We ran r²SCAN on CuMnZrS4 [Imma] and found that its rms displacement at 298 K (Cu, a) is 0.111 Å, its rms displacement at 298 K (Cu, b) is 0.110 Å, its rms displacement at 298 K (Cu, c) is 0.116 Å, its rms displacement at 298 K (Mn, a) is 0.100 Å, its rms displacement at 298 K (Mn, b) is 0.092 Å and its rms displacement at 298 K (Mn, c) is 0.094 Å.